Calculated properties

transition-state theory on ωB97M-V//r²SCAN+rVV10 predicts that the reaction HfCpCl3 → Hf(C5H5)Cl2* + Cl* (opening one of the surface's Si-Si bonds; HfCpCl3 = trichloro(cyclopentadienyl)hafnium) on Si(100)-2×1:H, with a single H on every dimer atom (1.18 nm² cell, gas at 10 Pa) (remark: r2SCAN+rVV10 missed its lab check on sticking probabilities; the product can fall back, so it assumes a further step that takes 1 s; with estimated vibrations) has a log10(r_net / s⁻¹) per site at 150 °C, competing reactions neglected of -19.4, a log10(r_net / s⁻¹) per site at 250 °C, competing reactions neglected of -18.6, a log10(r_net / s⁻¹) per site at 350 °C, competing reactions neglected of -18.0 and a log10(r_net / s⁻¹) per site at 450 °C, competing reactions neglected of -17.5.
HSE06 on r²SCAN+rVV10 geometries gives Y-doped tetragonal (P42/nmc) ZrO2 with Y on 6.25% of cation sites and compensating vacancies on 1.56% of O sites (clamped to the polar phase's (001) plane at -3% biaxial strain, in its own lowest orientation, one quasi-random Zr30Y2O63 cell) (remark: not checked against measurements) an offset of the highest occupied level from that of the polar Pca2_1 film, aligned at the anions of -0.07 eV and a CBM position referenced to the CBM of the polar Pca21 film, using anion alignment of 0.52 eV.
r²SCAN+rVV10//rev-vdW-DF2 predicts that CH3C(CH)CH3 adsorbed on the Al-terminated Al3Ti(110) surface (remark: the same calculation in rev-vdW-DF2 missed its lab check) has a formation energy w.r.t. CH4(g) + H2(g) of 3.41 eV.
LAK ΔSCF on r²SCAN geometries gives a Ga atom (with a share of the trapped electrons; neighbours O at 1.90, 1.91 and 1.96 Å; nearest metal Zn at 2.43 Å; 1.75 Å from the defect) at an O vacancy holding one H (charge -1; as H on metal; the missing O was bonded to 2 Ga and 1 Zn; nearest metals Zn at 1.2 Å, Ga at 1.8 Å, Ga at 2.2 Å, Zn at 3.1 Å and Zn at 3.6 Å) in amorphous multicomponent oxide with In, Ga and Zn cations in a mole ratio of 1:3:2 (remark: not checked against measurements; a learned potential made the glass; metals trap two of the electrons, and in HSE06 such forms are almost never as stable as charge +1; includes a lasting rearrangement of the glass; without the cell's charged background, about 0.2 eV higher per unit of positive charge) a core-electron binding energy shift ΔCEBE of Ga 2p from the Ga mean in the defect-free film of -0.45 eV.
optB88-vdW//rev-vdW-DF2 predicts that AlCl3* + ScBr3* -> AlBrCl3* + ScBr2* on Al/Sc-terminated Al3Sc (111) (remark: this method puts whole depositions too far uphill) has a ΔE_r (each adsorbed species calculated separately) of 1.31 eV.
ωB97X-D3(BJ) predicts that gaseous YCp⁻ (doublet, anion of: (cyclopentadienyl)yttrium) has a net atomic charge of yttrium in the Hirshfeld scheme of -0.44 e, a Hirshfeld charge on the Cp ligand of -0.56 e, an Y Hirshfeld spin population of 0.76 and a Hirshfeld spin population on the Cp ligand of 0.24.
r²SCAN+rVV10 gives (cyclopentadienyl)tris(dimethylamido)hafnium adsorbed on a full inhibitor layer of ethanol (bound by EtOH + OH* → C2H5O* + H2O; 5.9 per nm²), less one molecule per cell, on amorphous HfO2 with 6.7 OH per nm² (1.19 nm² cell) (remark: not checked against measurements; one patch of a glass that a learned potential made) an adsorption energy for molecular (undissociated) adsorption, negative if favorable of -0.93 eV.
DFT (PBEsol) predicts that Rh on a lattice site in body-centered cubic molybdenum (remark: this method missed its lab check) has a triply degenerate eigenvalue of the elastic dipole tensor (> 0 for dilatation of the crystal) of -2.8 eV.
DFT (PBEsol) predicts that the Ni interstitial in w-aluminum nitride (in the lowest form on its migration path) (remark: not checked against measurements) has a one third of the trace of the isotropic elastic dipole tensor, Tr(P)/3, in the 0 charge state (positive if the defect expands the lattice) of 13.4 eV.
r²SCAN+rVV10 gives the reaction O-H* + O-MoCl4* → (O)2MoCl3* + HCl (later ligand exchange; following O-H* + MoCl5 → O-MoCl4* + HCl; the grafted Mo is bonded to one O of the surface) on hydroxylated α-Al2O3(0001) with 15.3 bridging OH/nm² (1.37 nm² cell) (remark: other bonds change too) a ΔE_ZPE of the reaction, with the products at infinite separation of -0.16 eV.
ωB97M-V//ωB97X-D3(BJ) predicts that gaseous PdCp (name: (cyclopentadienyl)palladium) (remark: a structure keeps a stray imaginary mode) has an energy of the relaxed cation relative to the cation at the neutral geometry of -0.10 eV and an energy change of the anion on optimisation from the neutral geometry to a rearranged minimum of -0.31 eV.
r²SCAN+rVV10 predicts that wurtzite GaN alloyed with Er at 4.17% of the cation sites (stress-free, one quasi-random Ga46Er2N48 cell) (remark: the same calculation in HSE06 missed its lab check; 4f levels left out) has a calculated band gap (counting any defect levels) of 2.39 eV.
CCSD(T)//ωB97X-D3(BJ) gives the gas-phase DEA channel BF3(OH2) + e⁻ → BF3⁻ + H2O (remark: not checked against measurements) a minimum energy thermochemically required for the reaction at 0 K of 0.92 eV.
a collision-limit estimate on CCSD(T)//PBE0-D3(BJ) predicts that the gas-phase reaction Zr(vinyl)(NMe2)3 → Zr(NMe2)3 + vinyl (remark: not checked against measurements) has a common logarithm of an upper bound on the high-pressure-limit rate constant in s⁻¹ at 200 °C of -19.6, a common logarithm of an upper bound on the high-pressure-limit rate constant in s⁻¹ at 300 °C of -12.9 and a common logarithm of an upper bound on the high-pressure-limit rate constant in s⁻¹ at 400 °C of -8.2.
harmonic transition-state theory on RPBE//rev-vdW-DF2 predicts that the reaction CH2CH* → C2H2* + H* on Si-terminated PtSi(011) (axes b < a < c) has a log10(k_f/s⁻¹) at 200 °C of -4.1, a log10(k_f/s⁻¹) at 300 °C of -1.3, a log10(k_f/s⁻¹) at 400 °C of 0.7 and a log10 k_b (s⁻¹ per site, unit coverages) at 300 °C of -1.1.
rev-vdW-DF2//r²SCAN+rVV10 predicts that an inhibitor layer of butanal (bound by butanal → C4H8O*) on amorphous MoO3 with 4.1 OH per nm² (a model of molybdenum's native oxide) (1.46 nm² cell) (remark: r2SCAN+rVV10 missed its lab check on layers' densities and losses; one patch of a glass that a learned potential made; some protons have moved; this layer may not form) has a reaction energy per molecule for raising the grafting density from 0 to 0.7 nm⁻² of -0.57 eV, a reaction energy per molecule for raising the grafting density from 0.7 to 1.4 nm⁻² of -0.92 eV, a reaction energy per molecule for raising the grafting density from 1.4 to 2 nm⁻² of -0.77 eV, a reaction energy per molecule for raising the grafting density from 2 to 2.7 nm⁻² of -0.20 eV, a reaction energy per molecule for raising the grafting density from 2.7 to 3.4 nm⁻² of -0.37 eV and a reaction energy per molecule for raising the grafting density from 3.4 to 4.1 nm⁻² of -0.37 eV.
r²SCAN+rVV10 predicts that a polar o-phase (Pca21) Hf0.5Zr0.5O2 (101) film with 8 layers of metal ions and vacuum on both sides (polar axis c, Hf and Zr in alternate planes, 1×2 cell, with 3 × (F⁻ added on the positive face and O replaced by F on the negative face) per 74 Å² cell) (remark: not checked against measurements) has a mean cation–O bond length for 3-coordinate O on the positively polarized surface of 2.15 Å and a mean Bader partial charge on oxygen atoms bridging 3 cations at the face toward which the polarization points of -1.32 e.
r²SCAN+rVV10 predicts that the reaction PH3(g) → PH2* + H* (dissociative adsorption) at the two atoms of one dimer (bare Si and bare Si) on clean Si(001)-2×1, with one P atom in the nearest like top site that isn't bonded to the site (2.36 nm² cell) (remark: this method missed its lab check on barriers; the adsorbed state is at another site) has an activation energy with respect to the adsorbed reactant of 0.76 eV.
LC-ωPBE-D3(BJ)/SMD//B3LYP-D4 predicts that H2SO4-promoted Si–N hydrolysis of the silicon nitride model cluster Si(NH2)2(OH)-NHSiH3 in water (3 further explicit waters, etchant at 1 mol/L, its parts already together, an alternative to the lowest path found, associative path) (remark: this method missed its lab check; ωB97M-V's Si-N barriers are far below those from measured etch rates) has a ΔG‡ at 25 °C (maximum rise in G from the reactants or any prior minimum) of 46.7 kJ mol⁻¹.
rev-vdW-DF2 gives the reaction Al(C2H5)F* → Al(C2H5)* + F* on Al-terminated RuAl(100) (remark: this method puts whole depositions too far uphill) a ΔE_r (each adsorbed species calculated separately) of 0.61 eV.
r²SCAN+rVV10//rev-vdW-DF2 gives the reaction Ru(dmbd)(CO)3* + O* → Ru(CO)3* + CH3C(CH2)C(CH2)(CH3)O* on Ru(0001) precovered with 7.5 O per nm² (1.59 nm² cell, dmbd: 2,3-dimethylbutadiene) (remark: the same calculation in rev-vdW-DF2 missed its lab check on clean surfaces' barriers; the barrier may be too high, as the path starts above the reactants' lowest state; only an estimate, as no saddle converged; the clean surface's cell may differ in width; the clean surface's value is doubtful) a ΔΔE_TS (covered − clean, each vs. gas phase) of 2.53 eV.
scalar-relativistic r²SCAN gives a neutral Mn atom interacting with a neutral Lu atom in vacuum (lowest electronic state found) a highest occupied orbital eigenvalue ε_H at 2.2 Å of -3.71 eV.
non-spin-polarized r²SCAN+rVV10//rev-vdW-DF2 gives the reaction ring-C6* → chain-C6* on δ-Ni2Si(100) (chain-C6: a chain of bare carbon atoms, ring-C6: a ring of bare carbon atoms) (remark: the same calculation in rev-vdW-DF2 missed its lab check; these minima needn't be the lowest) a forward barrier height from the neighbouring reactant-side minimum to the transition state of 0.261 eV and an E_a,rev from the local minimum directly following the TS of 0.827 eV.
r²SCAN with semicore states gives an O atom (bonded to 3 In and 1 Zn at 1.98 to 2.38 Å) in amorphous multicomponent oxide with In, Ga and Zn cations in a mole ratio of 4:2:3 (defect-free, quenched sample 4) (remark: such values missed their lab check; a learned potential made the glass) an oxygen-17 quadrupolar coupling C_Q of 2.60 MHz.